First-principles data

P-doped Si(001) with −4% applied strain in Te ambient (Δμ_Te = −0.35 eV) | r2SCAN | excess surface free energy per unit area 0.614 J/m² | average surface stress τ_avg -2.27 N/m | chemical-potential margin to the nearest phase boundary 0.72 eV | ΔE_seg -0.736 eV